Computed values

Compound & Symmetry & Case & Method & Calculated band gap E$_{g}$ [eV] \\
\hline
Cu$_{6}$La$_{2}$Sr & - & (10-10)-oriented film, ~13 Å thick ({11-20} of the parent hexagonal lattice), outermost Cu replaced by Ni & HISS & 0.00 \\
tetragonal AuCo$_{2}$CuN & P4/mmm, no. 123 & - & PBEsol+DMFT & 0.00 \\